Computed values

crystal  symmetry  method  result
Y<sub>2</sub>Ge<sub>2</sub>O<sub>7</sub> (yttrium pyrogermanate)  P2<sub>1</sub>/m, #11  HSE06 hybrid DFT  calculated least direct gap 5.75 eV; calculated band gap with spin-orbit coupling 5.62 eV
GaNi<sub>2</sub>Er<sub>6</sub>  Immm, #71  r2SCAN meta-GGA  density 9.40 g/cm³; states at Fermi level 0.77 per eV per atom